Calculated properties

Calculations on Al2B2Mn3 [Cmmm] with r2SCAN yield a density of states within about 0.2 eV of the Fermi level of 0.504 states/eV per atom, a spin polarisation near the Fermi level of -22.96 % and a largest spin moment on one atom of 3.256 μB.